formula  space group  theory  result
PdUS4  P2/m  r²SCAN+rVV10  heat of formation -0.94 eV atom⁻¹
AuAlS<sub>2</sub>  R-3m  HSE  calculated band gap 2.48 eV
LiTlMnBr<sub>4</sub>  I-4  HSE  largest sphere-integrated Mn moment magnitude 4.47 μB
Ti2CoPd  P4/mmm  r²SCAN  G-modulus 51.2 GPa; elastic modulus 139 GPa; Poisson ratio (ν) 0.35; mass per unit volume 7.44 g cm⁻³; bulk modulus under hydrostatic loading 159 GPa; universal anisotropy index A^U 0.54